First-principles data

Task: estimate the r2SCAN+rVV10 result for Ta3Te4Se2 (space group C2/m).
Answer: magnetic moment per atom 0.00 μ_B/atom

Q: What does r2SCAN+rVV10 give for TiNbMo (space group Fmm2)?
A: The bulk elastic modulus is 174 GPa.

Q: What does r2SCAN+rVV10 give for the (110) surface of cubic CsCdBr3?
A: The surface energy is 0.31 J/m^2.

Q: What does r²SCAN give for the (102) surface of Pt2ZnAl (space group P4/mmm)?
A: The surface energy is 1.28 J/m^2.

Q: What does r²SCAN give for a dilute Ta solute in ZrMoN (space group P4/nmm)?
A: The ΔH_sol(Ta) is -1.50 eV, the dissolution energy of tantalum at saturation is 0.00 eV and the ΔV per Ta atom is -4.2 Å³.

Task: estimate the r2SCAN+rVV10 result for the (100) surface of Sb2Se2S (space group Pnma).
Answer: surface energy 0.23 J/m^2

Q: What does r²SCAN give for Cr7OsN16 (space group Pm)?
A: The formation enthalpy is -0.20 eV/atom.

Task: estimate the r2SCAN+rVV10 result for AgPS3 (space group C2/m).
Answer: magnetic moment per atom 0.00 μ_B/atom

Q: What does r²SCAN give for CdGa2SnAs4 (space group I-42m)?
A: The mass density is 5.47 g/cc, the energy above the convex hull of competing phases is 25 meV per atom and the energy of cohesion is 2.99 eV/atom.

Task: estimate the r²SCAN result for the (112) surface of CaPtCd (space group Pnma).
Answer: surface energy 0.90 J/m^2

Q: What does r²SCAN give for the (021) surface of Mg3RhSn (space group Cmcm)?
A: The surface energy is 0.96 J/m^2.

Q: What does r2SCANh give for Ba8PbSn7O16 (space group P1)?
A: The volume is 19.8 A^3/atom.

Task: estimate the r2SCAN+U result for the (42-3) surface of Ca3Ni4V(SO4)8 (space group C2/m).
Answer: surface energy 0.65 J/m^2

Task: estimate the r²SCAN result for the (041) surface of FeNi5Al2 (space group Pbam).
Answer: workfunction 4.86 eV

Task: estimate the r2SCAN, with faces that a learned potential relaxed and DFT didn't result for Sc2ZrTe4 (space group C2/m).
Answer: E_f (5 nm NP, from slabs relaxed by MLIP, not DFT) -1.151 eV/atom

Task: estimate the r²SCAN result for the (110) surface of L21 Co2NbGa.
Answer: workfunction 4.43 eV

Q: What does HSE06+D3 give for MgHgB4C16N16 (space group P-3m1)?
A: The theoretical band gap E_g is 6.44 eV.

Q: What does r2SCAN+rVV10 give for CF4 (space group C2/c)?
A: The self-trapped hole level depth is 3.99 eV and the hole self-trapping energy is 1.058 eV.

Q: What does r²SCAN give for neutral V_O in wadeite-type Rb2TiSi3O9?
A: The vacancy-induced change in total magnetic moment is 0.00 μ_B.

Q: What does band alignment in G0W0 (on r2SCAN's bands) give for the (100) surface of AgBiOTe (space group P4/nmm) (remark: about 0.6 eV more on a face of like energy)?
A: The ionization energy (G0W0) is 4.81 eV and the one-shot GW electron affinity at the most stable facet is 4.16 eV.

Task: estimate the r2SCAN+D4 result for HgC4N2H14Cl4 (space group P2_1/c).
Answer: modulus of elasticity in shear 7 GPa and Young's modulus of elasticity 20 GPa

Task: estimate the HSE result for BaAu2As4 (space group Fddd).
Answer: theoretical band gap E_g 0.55 eV

Task: estimate the r2SCAN+U result for NiSO4 (space group Cmcm).
Answer: bulk elastic modulus 94 GPa

Q: What does r²SCAN give for the (103) surface of CeFe2Si2 (space group I4/mmm)?
A: The surface energy is 1.45 J/m^2.

Task: estimate the r2SCAN+rVV10 result for La4Si3 (space group I-43d).
Answer: formation enthalpy -0.76 eV/atom

Q: What does r2SCAN+rVV10 give for the (11-20) surface of ordered MgTe0.8Se0.2 (space group P3m1)?
A: The surface energy is 0.44 J/m^2.

Task: estimate the r2SCANh result for Y18Cu6ZrSi5S42 (space group R3).
Answer: magnetic moment per atom 0.00 μ_B/atom

Q: What does r2SCAN+rVV10 give for ScNiZn (space group Pnma)?
A: The volume is 15.1 A^3/atom.

Task: estimate the GGA-PBEsol result for the (01-18) surface of Zr5C3As2 (space group R-3m).
Answer: workfunction 3.41 eV

Q: What does r2SCAN+rVV10 give for β-BiTaO4?
A: The bulk elastic modulus is 115 GPa.

Q: What does r2SCAN+rVV10 give for neutral V_Sb in BiSbS3 (space group Pnma)?
A: The vacancy-induced change in total magnetic moment is 1 μ_B.

Task: estimate the r²SCAN result for LiNbN2 (space group Pnma).
Answer: mass density 4.50 g/cc, energy above the convex hull of competing phases -47 meV per atom and energy of cohesion 5.54 eV/atom